DFT results

With GGA-PBEsol, we obtain for fluorite TiO2 in Fm-3m (at 7.5 GPa) an enthalpy difference with respect to the P21/c structure of 207.7 meV/atom.